Computed values

formula & system & method & remark & ⁸⁹Y Fermi contact coupling a_iso [MHz] & axial component b of the ⁸⁹Y hyperfine tensor (where A∥ = a + 2b) [MHz] \\
\hline
C-type yttrium(III) oxide & point defect Ca_Y, charge 0, spin 1/2, on the Y site with 6 O at a mean 2.28 Å, about C1 symmetry, nucleus: Y with 6 O at 2.17 to 2.53 Å, 2.53 Å from the atom with the most spin & r2SCAN on HSE06 geometries & a lower, rearranged state exists; the isotropic part lacks core polarization & 7.67 & -1.83 \\